DFT results

compound	space group	case	functional	result
Al6Cu6Hf	Immm, orthorhombic	-	r2SCAN	bulk modulus B 138 GPa
W4TiZr	F-43m, cubic	(1 0 0)-oriented surface	r2SCAN	γ_surf 3.24 J m-2